Simulation summary

Within DD-RSH-CAM, with the vacuum from r²SCAN+rVV10, the monoclinic SnCaI4 (100) surface [No. 12] is found to have an electron affinity by DD-RSH-CAM of 3.01 eV and an ionisation energy by DD-RSH-CAM at the most stable face of 6.21 eV.